Calculations on the reaction C8H17S* + H2 → OctSH + H* at a full inhibitor layer of 1-octanethiol (bound by OctSH → C8H17S* + ½ H2; 5.7 per nm²) on bare Ru(0001) slab (1.57 nm² supercell) with optB88-vdW//r²SCAN+rVV10 (remark: r2SCAN+rVV10 missed its lab check on layers' densities and losses) yield a reaction energy to the adsorbed products, relative to the separated reactants of 0.72 eV, an overall energy change of reaction from isolated reactants to isolated products of 3.17 eV and a product desorption energy of 2.45 eV.